## the reaction CH3OH* → CH2OH* + H* on Mo(110) precovered with 7.1 F per nm², 1.12 nm² cell
optB88-vdW//rev-vdW-DF2 results
remark: the same calculation in rev-vdW-DF2 missed its lab check on clean surfaces' barriers; the layer rearranges into a higher form than its reference, and a lower one may exist; the barrier may be too high, as the path starts above the reactants' lowest state
reverse E_a relative to isolated adsorbed products: 0.82 eV

## an isolated pair of neutral Nb and Pt atoms, lowest electronic state found, classical scattering by the repulsive part of the potential, by centre-of-mass energy
scalar-relativistic ωB97M-V results
remark: not checked against measurements
momentum-transport cross section for collisions at 100 eV: 4.93 Å²
momentum-transport cross section for collisions at 300 eV: 3.33 Å²
momentum-transport cross section for collisions at 1000 eV: 1.98 Å²
momentum-transport cross section for collisions at 3000 eV: 1.11 Å²

## reactant complex of the gas-phase silylation Cu(Me-amd) + Si2H6 → Cu(SiH3) + SiH3N(C(CH3)(NCH3))(CH3), singlet; Me-amd: N,N'-dimethylacetamidinate
ωB97X-D3(BJ) results
S − S(separated reactants) at 298 K and 1 bar: -156.1 J/(mol K)
copper–silicon interatomic distance for the additional bond joining the reactants: 2.25 angstrom
Mayer bond order of the additional Cu–Si bond between the two reactants: 0.67
Hirshfeld fragment charge (first reactant): 0.11 e

## amorphous Ga-Zn oxide (Ga:Zn = 1:1), Ga atom (bonded to 4 O; 2.84 Å from the defect) at interstitial H (charge -1; as a hydroxyl; nearest metals Ga at 2.4 Å, Zn at 2.4 Å, Ga at 2.7 Å, Ga at 2.8 Å and Ga at 2.8 Å)
HSE06 on r2SCAN geometries results
remark: such values missed their lab check; a learned potential made the glass; metals trap two of the electrons, and in HSE06 such forms are almost never as stable as charge +1; includes a lasting rearrangement of the glass; the sign means little, as η is near 1
⁷¹Ga quadrupolar coupling constant C_Q: -10.1 MHz

## 3-atom Ir cluster on the bare MgO(100) surface, energetically preferred 3D or upright adsorption geometry
r2SCAN+rVV10 results
shortest Ir-Ir internuclear distance in the cluster: 2.35 angstrom
minimum distance to surface O atoms: 2.08 angstrom
cluster charge by Bader (QTAIM) partitioning: -0.50 e
sum of the Hirshfeld spin moments of the cluster atoms: 4.7 μ_B
E_adh (vs. isolated cluster at its as-adsorbed geometry, positive if bound): 4.24 eV

## W substituting for Al at the Σ3 (112)[1-10] symmetric tilt grain boundary in NiAl with the CsCl structure, lowest-energy site, one solute atom per 0.80 nm²
r2SCAN meta-GGA results
nearest Ni neighbor distance of the W solute: 2.46 angstrom
nearest Al neighbor distance of the W solute: 2.56 angstrom
net atomic charge of the W solute (Bader): -0.07 e
site volume of the W solute from Voronoi tessellation: 12.4 Å³

## (0001)-oriented wurtzite GaN between shorted (111)-oriented silver electrodes, 8 cation layers, mismatch taken up by straining the fcc Ag, abrupt interfaces, no domain walls, layers counted from the electrode the polarization points away from
r2SCAN+rVV10 results
remark: not checked against measurements
electronic density of states D(E_F) in cation layer 1: 0.013 per eV per cation
electronic density of states D(E_F) in cation layer 2: 0.0030 per eV per cation
electronic density of states D(E_F) in cation layer 3: 0.00056 per eV per cation
electronic density of states D(E_F) in cation layer 4: 0.00018 per eV per cation
electronic density of states D(E_F) in cation layer 5: 0.00054 per eV per cation
electronic density of states D(E_F) in cation layer 6: 0.0026 per eV per cation

## rutile (TiO2), copper substitutional on titanium (CuTi), charge -1, spin 1, about D2h symmetry, nucleus: Cu with 6 O at 1.99 Å, part of the defect and with the most spin
PBEsol on HSE06 geometries results
remark: not checked against measurements
⁶³Cu quadrupole coupling constant C_Q: -13.1 MHz

## bare (110) face of RuAl, surface Ru atom (bonded to 6 Al and 4 Ru, and to S of the adsorbate; 0.1 Å above the adsorbate-free surface's top heavy atom; one of 2 alike) beside reacted COS (split into CO (on Ru) and S (on Al and Ru)), surface concentration Γ = 1.00 nm⁻²
PBEsol ΔSCF on r2SCAN+rVV10 geometries results
remark: its lab check passed, but had no case like this; its calibration, in a metal, may not carry over; other products may be lower
Ru 3d5/2 core-level binding energy (CLBE, Fermi-level reference, aligned to one measured peak): 278.98 eV

## wurtzite-type AlN containing Hf at 6.25% of cation sites and charge-balancing cation vacancies at 2.08% of cation sites, (0001) epitaxial film, +2% biaxial strain, alloy modeled by one Al44Hf3N48 SQS
r2SCAN+rVV10 results
mean Bader net atomic charge on aluminum: 2.50 e
mean Bader net atomic charge on hafnium: 2.36 e
mean Bader net atomic charge on nitrogen: -2.44 e

## amorphous In-Ga-Zn oxide (In:Ga:Zn = 3:1:1), In atom (neighbours O at 2.11, 2.15, 2.18 and 2.19 Å; nearest metal Zn at 2.96 Å; 2.11 Å from the defect) at an O vacancy holding one H (charge 0; as H on metal; the missing O was bonded to 3 In; nearest metals In at 1.9 Å, In at 2.1 Å, In at 2.5 Å, Zn at 2.6 Å and In at 3.6 Å)
r2SCAN meta-GGA results
remark: a learned potential made the glass; this form is never the stable one in HSE06
s-channel spin population in the atom's projector augmented-wave sphere: 0.056 electrons
p component of the local spin magnetization in the PAW sphere: 0.064 electrons
l = 2 spin population in the atom's PAW augmentation sphere: 0.008 electrons

## Pt2Mo-type VNi2 [Immm]
PBEsol + Boltzmann transport results
remark: the same calculation in r2SCAN missed its lab check
electrical resistivity due to phonon scattering at 373 K, current along a: 11.7 uOhm cm
ρ_ph along the b axis at 373 K: 16.0 uOhm cm
c-axis phonon-limited resistivity at 373 K: 49.5 uOhm cm
directionally averaged electron-phonon resistivity at 373 K: 17.9 uOhm cm